a single Co adatom on Co(0001) with a 3:1 Co:Bi mixed surface layer was studied in RPBE (remark: the adatom is metastable, as it's lower once it enters or rearranges the surface; the added element's arrangement is assumed), where its d(ad–Co), shortest, most stable site equals 2.32 Å, its adatom height at the lowest-energy site, relative to the outermost atom of the clean surface equals 0.49 Å, its net Bader charge at the lowest-energy adsorption site equals -0.02 e and its adatom local spin magnetic moment, magnitude, by Hirshfeld analysis at the energetically most favorable site equals 1.94 Bohr magnetons.